First-principles data

amorphous InGaZnO4 of low density (5.53 g/cm³), O atom (bonded to 3 In and 1 Zn at 1.95 to 2.46 Å), defect-free, quenched sample 1 by HSE06 on r²SCAN geometries (remark: such values missed their lab check; a learned potential made the glass) -> oxygen-17 quadrupolar coupling C_Q 2.71 MHz